Computed values

SiN(C(CH3)(NCH3))(CH3)* → Me-amd* + Si* on Ru(0001) (Me-amd: N,N'-dimethylacetamidinate) was studied in harmonic transition-state theory on r²SCAN+rVV10//rev-vdW-DF2 (remark: the same calculation in rev-vdW-DF2 missed its lab check on barriers), where its lg(k_fwd/s⁻¹) at 200 °C equals 9.3, its lg(k_fwd/s⁻¹) at 300 °C equals 10.1, its lg(k_fwd/s⁻¹) at 400 °C equals 10.7 and its log10 of the backward rate constant in site⁻¹ s⁻¹ at 300 °C and unit coverages equals 6.9.
the reaction CH3C(C)CH3* + O* → CH3C(C)CH2* + OH* on Mo(110) was studied in harmonic transition-state theory on optB88-vdW//rev-vdW-DF2 (remark: the same calculation in rev-vdW-DF2 missed its lab check on barriers), where its base-10 logarithm of the per-site forward rate constant in s⁻¹ at 200 °C and unit coverages equals 0.2, its base-10 logarithm of the per-site forward rate constant in s⁻¹ at 300 °C and unit coverages equals 2.4, its base-10 logarithm of the per-site forward rate constant in s⁻¹ at 400 °C and unit coverages equals 4.0 and its log10 of the backward rate constant in site⁻¹ s⁻¹ at 300 °C and unit coverages equals 7.7.